First-principles data

Q: What does DFT-HSE06 give for a (100)-oriented surface of AlCu2InS2Se2 (#5) (film thickness 8.3 Å)?
A: The specific surface energy is 0.9 J m-2.

Q: What does HSE03 give for a (100) film of Zr2ZnIn (about 11 Å thick ({110} on the underlying tetragonal axes), with Ga for the outermost In)?
A: The density of states within about 0.2 eV of the Fermi energy is 0.832 states/eV per atom.